DFT results

[r2SCAN+rVV10] (101) surface of α-cristobalite SiO2 with a single-silanol density of 4.9 nm⁻², O atom (in C4H11O2Si; bonded to H and Si; accepting an H bond from O, donating an H bond to O) of the adsorbed product of the step O-Si(nPr)(OMe)2* + H2O → O-Si(nPr)(OH)(OMe)* + MeOH (earlier: Si(nPr)(OMe)3 binds at O-H and loses OMe as MeOH), coverage = 0.61/nm2 (remark: the product may have lower forms): d_O-H = 0.97 angstrom, d_O-Si = 1.64 angstrom, hydrogen-bond distance to the H of the donor O–H group = 1.81 angstrom, H···O hydrogen-bond length (as donor) = 2.04 angstrom, vertical distance above the highest heavy atom of the adsorbate-free surface = 1.3 angstrom
[r2SCAN+rVV10] Ir(111)-(2×2) with 0.25 ML of O in fcc sites, O atom (in OH; bonded to H, and to 2 Ir of the surface; donating an H bond to O) of reacted H2O2 (split into 2 × OH (on Ir)), coverage = 0.98/nm2 (remark: other products may be lower): d_O-H = 1.02 angstrom, O–Ir bond length to the surface = 2.08 angstrom, H···O hydrogen-bond length (as donor) = 1.53 angstrom, vertical distance above the highest heavy atom of the adsorbate-free surface = 0.5 angstrom